- C2H2F3KO4S (P21/c): r2SCAN+rVV10 avg. Bader charge (K) 0.90 e, avg. Bader charge (H) 0.13 e, avg. Bader charge (C) 1.17 e, avg. Bader charge (O) -1.37 e, avg. Bader charge (S) 4.01 e, avg. Bader charge (F) -0.68 e
- KBaYSi2O7 (P21/c): DFT-r2SCAN avg. Bader charge (K) 0.86 e, avg. Bader charge (Ba) 1.63 e, avg. Bader charge (Y) 2.30 e, avg. Bader charge (Si) 3.30 e, avg. Bader charge (O) -1.63 e
- BaSc<sub>2</sub>As<sub>2</sub>O (P4/mmm, No. 123): DFT-r2SCAN avg. Bader charge (Ba) 1.41 e, avg. Bader charge (Sc) 1.72 e, avg. Bader charge (As) -1.71 e, avg. Bader charge (O) -1.44 e
- K2WBr2Cl4 (I4/m): r2SCAN+U+rVV10 avg. Bader charge (K) 0.87 e, avg. Bader charge (W) 2.04 e, avg. Bader charge (Br) -0.62 e, avg. Bader charge (Cl) -0.63 e
- Sc3Pt2Zn (P-3m1): DFT-r2SCAN avg. Bader charge (Sc) 1.62 e, avg. Bader charge (Pt) -2.07 e, avg. Bader charge (Zn) -0.74 e
- NiRuGaAl intermetallic (Pmmm, No. 47): DFT-r2SCAN avg. Bader charge (Ni) -0.77 e, avg. Bader charge (Ru) -1.64 e, avg. Bader charge (Ga) 0.39 e, avg. Bader charge (Al) 2.01 e
- Ca<sub>3</sub>PdAg<sub>8</sub> intermetallic (R3m, No. 160): DFT-r2SCAN avg. Bader charge (Ca) 1.38 e, avg. Bader charge (Pd) -0.60 e, avg. Bader charge (Ag) -0.44 e
- KLi2Cu3As2 (R-3m): DFT-r2SCAN avg. Bader charge (K) 0.77 e, avg. Bader charge (Li) 0.89 e, avg. Bader charge (Cu) -0.11 e, avg. Bader charge (As) -1.11 e
- lithium tantalum chloride (LiTaCl<sub>6</sub>) (P-31m, No. 162): r2SCAN+rVV10 avg. Bader charge (Li) 0.91 e, avg. Bader charge (Ta) 2.61 e, avg. Bader charge (Cl) -0.59 e
- uranium rhenium carbide (UReC<sub>2</sub>) (Pnma, No. 62): DFT-r2SCAN avg. Bader charge (U) 1.89 e, avg. Bader charge (Re) 1.02 e, avg. Bader charge (C) -1.45 e
- VCrIrAl intermetallic (F-43m, No. 216): DFT-r2SCAN avg. Bader charge (V) 1.04 e, avg. Bader charge (Cr) 0.18 e, avg. Bader charge (Ir) -3.13 e, avg. Bader charge (Al) 1.92 e
- nickel gallium telluride (NiGa<sub>2</sub>Te<sub>4</sub>) (P1, No. 1): r2SCAN+rVV10 avg. Bader charge (Ni) 0.31 e, avg. Bader charge (Ga) 0.65 e, avg. Bader charge (Te) -0.40 e
- Pa<sub>2</sub>Se<sub>4</sub>Br (Ima2, No. 46): r2SCAN+rVV10 avg. Bader charge (Pa) 2.12 e, avg. Bader charge (Se) -0.92 e, avg. Bader charge (Br) -0.58 e
- barium calcium iron oxide (Ba<sub>2</sub>CaFeO<sub>6</sub>) (Fm-3m, No. 225): r2SCAN+U avg. Bader charge (Ba) 1.59 e, avg. Bader charge (Ca) 1.55 e, avg. Bader charge (Fe) 2.02 e, avg. Bader charge (O) -1.12 e
- CoTi2O5 (C2/c): r2SCAN+U avg. Bader charge (Co) 1.45 e, avg. Bader charge (Ti) 2.37 e, avg. Bader charge (O) -1.24 e
- Pd5B2 (C2/c): DFT-r2SCAN avg. Bader charge (Pd) -0.08 e, avg. Bader charge (B) 0.19 e
- YPd<sub>5</sub>Ga<sub>7</sub> intermetallic (Imm2, No. 44): DFT-r2SCAN avg. Bader charge (Y) 1.75 e, avg. Bader charge (Pd) -0.69 e, avg. Bader charge (Ga) 0.24 e
- Y<sub>2</sub>Pd<sub>3</sub> intermetallic (Cmce, No. 64): DFT-r2SCAN avg. Bader charge (Y) 1.67 e, avg. Bader charge (Pd) -1.11 e
- Ca<sub>2</sub>LaCu<sub>2</sub>GaO<sub>7</sub> (Ima2, No. 46): r2SCAN+U avg. Bader charge (Ca) 1.61 e, avg. Bader charge (La) 2.10 e, avg. Bader charge (Cu) 1.10 e, avg. Bader charge (Ga) 1.87 e, avg. Bader charge (O) -1.34 e
- La<sub>4</sub>Pt<sub>2</sub>Ga<sub>5</sub> intermetallic (P2/m, No. 10): DFT-r2SCAN avg. Bader charge (La) 1.41 e, avg. Bader charge (Pt) -1.38 e, avg. Bader charge (Ga) -0.58 e
- praseodymium scandium silicide (Pr<sub>2</sub>Sc<sub>3</sub>Si<sub>4</sub>) (Pnma, No. 62): DFT-r2SCAN avg. Bader charge (Pr) 1.34 e, avg. Bader charge (Sc) 1.48 e, avg. Bader charge (Si) -1.78 e
- cesium actinium oxide (Cs<sub>3</sub>AcO<sub>3</sub>) (Imma, No. 74): r2SCAN+rVV10 avg. Bader charge (Cs) 0.76 e, avg. Bader charge (Ac) 2.11 e, avg. Bader charge (O) -1.46 e
- Fe<sub>5</sub>NiPt<sub>2</sub> intermetallic (Pbam, No. 55): DFT-r2SCAN avg. Bader charge (Fe) 0.49 e, avg. Bader charge (Ni) -0.04 e, avg. Bader charge (Pt) -1.20 e
- Ba<sub>2</sub>Ga<sub>4</sub>Al intermetallic (P2<sub>1</sub>/m, No. 11): DFT-r2SCAN avg. Bader charge (Ba) 1.14 e, avg. Bader charge (Ga) -0.66 e, avg. Bader charge (Al) 0.35 e